| Crystal | Space group | experiment | Theory | Result |
|---|---|---|---|---|
| cubic GaAlGe | F-43m | - | DFT (r2SCAN) | electrons per atom (filled shells, Ge 4s) 1.4; band centre from the Fermi level (filled shells, Ge 4s) -7.98 eV; electrons per atom (filled shells, Ge 4p) 2.6; band centre from the Fermi level (filled shells, Ge 4p) -3.43 eV |
| triclinic C17H38N4O3 | P1 | - | r²SCAN + SOC | valence spin splitting 0.00 meV; conduction spin splitting 0.00 meV |
| monoclinic SnPO4 | P2_1/c | - | DFT (r2SCAN) | calculated least direct gap slope with log volume -1.47 eV; hydrostatic bulk modulus 46.0 GPa |
| orthorhombic Th2NiB10 | Pbam | - | DFT (r2SCAN) | states at the Fermi level per eV per atom of its element (Th 6d) 0.31; states at the Fermi level per eV per atom of its element (Th 5f) 0.38; states at the Fermi level per eV per atom of its element (Ni 3d) 0.68; states at the Fermi level per eV per atom of its element (B 2p) 0.13 |
| monoclinic Na2In2GeSe6 | Cc | density = 4.38 g/cm³ (monoclinic, calculated from X-ray cell) | r²SCAN+rVV10 | energy above hull 0.0 meV/atom; cohesive energy 3.35 eV/atom; density 4.37 g/cm³ |
| orthorhombic Fe5Ni6Zn | Immm | - | DFT (r2SCAN) | elastic constant (C44) 110 GPa; elastic constant (C55) 113 GPa; elastic constant (C66) 115 GPa |
| hexagonal CaGa2Sb2 | P6_3/mmc | - | r²SCAN+rVV10 | mean Bader charge (Ca) 1.41 e; mean Bader charge (Ga) 0.31 e; mean Bader charge (Sb) -1.02 e |
| MgZr3N | Cmcm | - | DFT (r2SCAN) | states at the Fermi level per eV per atom of its element (Zr 4d) 0.65; states at the Fermi level per eV per atom of its element (N 2p) 0.042 |
| triclinic UNpGa | P-1 | - | DFT (r2SCAN) | mean Bader charge (U) 0.55 e; mean Bader charge (Np) 0.12 e; mean Bader charge (Ga) -0.67 e |
| tetragonal Ca2Ni4Ge3As | P4mm | - | DFT (r2SCAN) | volume 16.3 Å³/atom |
| orthorhombic LiAgMgBr4 | Imma | - | r²SCAN+rVV10 | formation energy -1.32 eV/atom |
| hexagonal YFe3Ga2 | P6/mmm | - | DFT (r2SCAN) | reflectance (450 nm) 48 %; reflectance (550 nm) 53 %; reflectance (633 nm) 54 %; reflectance (650 nm) 55 % |
| C2H8N2 | P21/c | - | r²SCAN+rVV10 | field gradient Vzz (C) 1.96 ×10²¹ V/m²; field gradient's asymmetry (C) 0.31; field gradient Vzz (N) -8.73 ×10²¹ V/m²; field gradient's asymmetry (N) 0.31; quadrupole coupling size (N) 4.32 MHz; highest NQR line (N) 3.57 MHz |
| Ca2Ir2In3Ge | Cm | - | DFT (r2SCAN) | mean Bader basin volume (Ca) 13.8 Å³; mean Bader basin volume (Ir) 26.6 Å³; mean Bader basin volume (In) 23.5 Å³; mean Bader basin volume (Ge) 19.9 Å³ |
| SnAs4Te7 | P-3m1 | - | r²SCAN + SOC | r2SCAN gap with the coupling 0.00 eV |
| tetragonal Sc6HfIn | P4/mmm | - | DFT (r2SCAN) | states at Fermi level with spin-orbit coupling 0.92 per eV per atom |